- Ca2RhGa [#11]: DFT-r2SCAN absorption of a small sphere in water (400 to 700 nm) 22 μm²/μm³, absorption of a small sphere in water (700 to 1350 nm) 7.1 μm²/μm³
- Ba2Rh2Ir3B4 [#69]: DFT-r2SCAN absorption of a small sphere in water (400 to 700 nm) 16 μm²/μm³, absorption of a small sphere in water (700 to 1350 nm) 4.7 μm²/μm³
- Y8PtGa2 [#12]: DFT-r2SCAN absorption of a small sphere in water (400 to 700 nm) 20 μm²/μm³, absorption of a small sphere in water (700 to 1350 nm) 5.4 μm²/μm³
- HfZrFe4 [F-43m]: DFT-r2SCAN absorption of a small sphere in water (400 to 700 nm) 13 μm²/μm³, absorption of a small sphere in water (700 to 1350 nm) 3.5 μm²/μm³
- VRh3Pt2 [#65]: DFT-r2SCAN absorption of a small sphere in water (400 to 700 nm) 7.7 μm²/μm³, absorption of a small sphere in water (700 to 1350 nm) 2.0 μm²/μm³
- HfNb5Mo6 [Immm]: DFT-r2SCAN absorption of a small sphere in water (400 to 700 nm) 12 μm²/μm³, absorption of a small sphere in water (700 to 1350 nm) 3.9 μm²/μm³
- hafnium mononitride [#194]: DFT-r2SCAN absorption of a small sphere in water (400 to 700 nm) 25 μm²/μm³, absorption of a small sphere in water (700 to 1350 nm) 2.7 μm²/μm³
- La5PdIn4 [#123]: DFT-r2SCAN absorption of a small sphere in water (400 to 700 nm) 19 μm²/μm³, absorption of a small sphere in water (700 to 1350 nm) 5.6 μm²/μm³
- SrPd4Zn2Al [R-3m]: DFT-r2SCAN absorption of a small sphere in water (400 to 700 nm) 31 μm²/μm³, absorption of a small sphere in water (700 to 1350 nm) 4.3 μm²/μm³
- TaNb14Ru [#123]: DFT-r2SCAN absorption of a small sphere in water (400 to 700 nm) 12 μm²/μm³, absorption of a small sphere in water (700 to 1350 nm) 4.2 μm²/μm³
- CrMnZn [#44]: DFT-r2SCAN absorption of a small sphere in water (400 to 700 nm) 9.3 μm²/μm³, absorption of a small sphere in water (700 to 1350 nm) 4.3 μm²/μm³
- NaCl-type mercury polonide: r2SCAN+rVV10 absorption of a small sphere in water (400 to 700 nm) 8.6 μm²/μm³, absorption of a small sphere in water (700 to 1350 nm) 6.1 μm²/μm³
- Mg3Ag2Zn9 [Immm]: DFT-r2SCAN absorption of a small sphere in water (400 to 700 nm) 9.5 μm²/μm³, absorption of a small sphere in water (700 to 1350 nm) 2.2 μm²/μm³
- Cu5Au [#123]: DFT-r2SCAN absorption of a small sphere in water (400 to 700 nm) 27 μm²/μm³, absorption of a small sphere in water (700 to 1350 nm) 1.7 μm²/μm³
- V4MnRu3 [#123]: DFT-r2SCAN absorption of a small sphere in water (400 to 700 nm) 8.0 μm²/μm³, absorption of a small sphere in water (700 to 1350 nm) 4.4 μm²/μm³
- Cr3Si-type Zr3Hg: DFT-r2SCAN absorption of a small sphere in water (400 to 700 nm) 16 μm²/μm³, absorption of a small sphere in water (700 to 1350 nm) 3.1 μm²/μm³